MgNb3 in Fm-3m by DFT-PBEsol => mean density of states in a window of roughly ±0.2 eV centred on E_F 1.118 states/eV per atom, ΔE (vs. Pm-3n phase) 21.29 meV atom⁻¹
Sc2AgTiN4 in P-6m2, -1.5% biaxial strain in the (0001) plane by revPBE => mean density of states in a window of roughly ±0.2 eV centred on E_F 0.155 states/eV per atom, strain energy 4.794 meV atom⁻¹, mean in-plane normal stress in the tension-positive convention -4.346 GPa
rock-salt NbC in Fm-3m, -3% biaxial strain in the (111) plane by DFT-PBE => mean density of states in a window of roughly ±0.2 eV centred on E_F 0.360 states/eV per atom, mean Fermi velocity ⟨v_F⟩ 8.116 10⁵ m/s, strain energy 38.48 meV atom⁻¹, mean in-plane normal stress in the tension-positive convention -19.09 GPa
HCoSe2 in Cmcm by TPSS => mean density of states in a window of roughly ±0.2 eV centred on E_F 0.318 states/eV per atom
NbSnS4 in C2/m by DFT-PBEsol => mean density of states in a window of roughly ±0.2 eV centred on E_F 0.414 states/eV per atom
hcp iridium in P63/mmc by DFT-r2SCAN => mean density of states in a window of roughly ±0.2 eV centred on E_F 1.092 states/eV per atom
Si4C3Ge in P3m1 by rev-vdW-DF2 => mean density of states in a window of roughly ±0.2 eV centred on E_F 0.206 states/eV per atom
TiMoSi2 in Pmn21, +3% shear strain between [001] and [100] by DFT-PBEsol => mean density of states in a window of roughly ±0.2 eV centred on E_F 0.498 states/eV per atom, strain energy 3.626 meV atom⁻¹, shear stress component 2.742 GPa
Hf2Au in I4/mmm, ε_biax = +1.5% in the (001) plane by DFT-PBE => mean density of states in a window of roughly ±0.2 eV centred on E_F 0.405 states/eV per atom, mean Fermi velocity ⟨v_F⟩ 4.381 10⁵ m/s, strain energy 4.062 meV atom⁻¹, mean in-plane normal stress in the tension-positive convention 2.188 GPa
CuAlO2 (cuprous aluminate) in P4/mmm by r²SCAN+rVV10 (remark: doubtful) => mean density of states in a window of roughly ±0.2 eV centred on E_F 0.197 states/eV per atom
InCu3O2 in R-3m, ε_biax = +1.2% in the (0001) plane by DFT-PBEsol => mean density of states in a window of roughly ±0.2 eV centred on E_F 0.068 states/eV per atom, strain energy 0.714 meV atom⁻¹, mean in-plane normal stress in the tension-positive convention 0.595 GPa
BiCuCoSn in P3m1, in the AuCuCoSn lattice by DFT-PBEsol => mean density of states in a window of roughly ±0.2 eV centred on E_F 0.520 states/eV per atom, mean Fermi velocity ⟨v_F⟩ 5.740 10⁵ m/s, Drude ħω_p (rms average over x, y and z) 5.486 eV, basal-plane Drude plasma energy ħω_p 6.153 eV, c-axis Drude plasma frequency 3.819 eV, orientation-averaged ρλ product 10.54 10⁻¹⁶ Ω m²
Hf5CN4 in R-3m by DFT-PBEsol => mean density of states in a window of roughly ±0.2 eV centred on E_F 0.272 states/eV per atom
MgAl2CGe in P3m1, at 3 GPa by SCAN => mean density of states in a window of roughly ±0.2 eV centred on E_F 0.134 states/eV per atom
Ta5WN3 in Cm, ε_biax = -1% in the (100) plane by DFT-PBE => mean density of states in a window of roughly ±0.2 eV centred on E_F 0.447 states/eV per atom, strain energy 4.701 meV atom⁻¹, mean in-plane normal stress in the tension-positive convention -5.466 GPa
WPtNi in Imm2 by DFT-PBEsol => mean density of states in a window of roughly ±0.2 eV centred on E_F 0.580 states/eV per atom, mean Fermi velocity ⟨v_F⟩ 4.578 10⁵ m/s
WC-type tantalum arsenide by DFT-PBE => mean density of states in a window of roughly ±0.2 eV centred on E_F 0.149 states/eV per atom
Sr2TiMnO6 in P4/mmm, -1% [100] uniaxial strain by DFT (LDA) (remark: not the ground state; doubtful) => mean density of states in a window of roughly ±0.2 eV centred on E_F 0.114 states/eV per atom, spin polarization around the Fermi energy 85.89 %
MgHfInC in P-6m2 by rev-vdW-DF2 => mean density of states in a window of roughly ±0.2 eV centred on E_F 0.281 states/eV per atom
Fe2GaN3 in Imm2, +2.4% biaxial strain in the (100) plane by DFT-PBEsol => mean density of states in a window of roughly ±0.2 eV centred on E_F 0.660 states/eV per atom, strain energy 12.84 meV atom⁻¹, mean in-plane normal stress in the tension-positive convention 8.336 GPa
LaIrSi3 in I4mm, ε_biax = -2% in the (001) plane by DFT (LDA) => mean density of states in a window of roughly ±0.2 eV centred on E_F 0.309 states/eV per atom, strain energy 10.81 meV atom⁻¹, mean in-plane normal stress in the tension-positive convention -5.020 GPa
Ti2CTe2 in I4/mmm by rVV10 => mean density of states in a window of roughly ±0.2 eV centred on E_F 0.929 states/eV per atom, polycrystalline shear modulus in the Voigt-Reuss-Hill approximation 26.56 GPa, isotropic Young's modulus in the Voigt–Reuss–Hill (VRH) scheme 66.94 GPa, stiffness matrix element C11 173.0 GPa, stiffness matrix element C12 46.35 GPa, stiffness matrix element C13 16.55 GPa
fcc titanium by DFT-PBE => mean density of states in a window of roughly ±0.2 eV centred on E_F 1.723 states/eV per atom, mean Fermi velocity ⟨v_F⟩ 3.428 10⁵ m/s, polycrystalline shear modulus in the Voigt-Reuss-Hill approximation 36.04 GPa, isotropic Young's modulus in the Voigt–Reuss–Hill (VRH) scheme 97.53 GPa, stiffness matrix element C11 134.7 GPa, stiffness matrix element C12 98.70 GPa [expt.: Ti (P63/mmc): shear modulus = 43.8 GPa (293 K, isotropic aggregate), Young's modulus = 110 GPa (approximate)]
Te (tellurium) in C2/m by DFT (LDA) (remark: doubtful) => mean density of states in a window of roughly ±0.2 eV centred on E_F 0.357 states/eV per atom
RuNiCuAl in P4mm by LAK => mean density of states in a window of roughly ±0.2 eV centred on E_F 0.934 states/eV per atom
Li3Al2Bi2 in C2/m by DFT-PBE => mean density of states in a window of roughly ±0.2 eV centred on E_F 0.221 states/eV per atom
Pb2ZrNbO6 in P4/mmm, +3% [001] uniaxial strain by DFT-PBEsol => mean density of states in a window of roughly ±0.2 eV centred on E_F 0.336 states/eV per atom, strain energy 9.447 meV atom⁻¹, axial stress under uniaxial loading (tensile positive) 7.193 GPa
GaSbSeTe2 in Imm2, +1.5% [001] uniaxial strain by DFT-PBEsol (remark: doubtful) => mean density of states in a window of roughly ±0.2 eV centred on E_F 0.349 states/eV per atom
ZrTiSi2 in Pmm2 by WC => mean density of states in a window of roughly ±0.2 eV centred on E_F 0.530 states/eV per atom, mean Fermi velocity ⟨v_F⟩ 4.232 10⁵ m/s
VPt3 in Pm-3m by DFT-PBE => mean density of states in a window of roughly ±0.2 eV centred on E_F 1.133 states/eV per atom, mean Fermi velocity ⟨v_F⟩ 2.528 10⁵ m/s, spin polarization around the Fermi energy 72.49 %, max. atomic spin moment m_s 1.442 μB, Drude ħω_p (rms average over x, y and z) 4.451 eV, orientation-averaged ρλ product 8.604 10⁻¹⁶ Ω m² [expt.: VPt3 (phase not stated): ordered moment = 1 μB (for V, 1.7 K, atomically ordered)]
La2WTe6 in R-3, at 1.5 GPa by LAK => mean density of states in a window of roughly ±0.2 eV centred on E_F 0.544 states/eV per atom
TiIrCo2 in P4/mmm, +1% biaxial strain in the (110) plane, other dimensions held by DFT-r2SCAN => mean density of states in a window of roughly ±0.2 eV centred on E_F 0.984 states/eV per atom, mean Fermi velocity ⟨v_F⟩ 3.113 10⁵ m/s, strain energy 4.251 meV atom⁻¹, mean in-plane normal stress in the tension-positive convention 5.915 GPa